Li6YLuBi4 [C2/m] | PET-OMAD-S (machine-learned potential) | minimum optical phonon frequency ω_min at the Γ point (imaginary modes negative) 34.13 cm⁻¹
Ca2Zn2SiGe [P-6m2] | MS0 | density of states within about 0.2 eV of the Fermi energy 0.228 states/eV per atom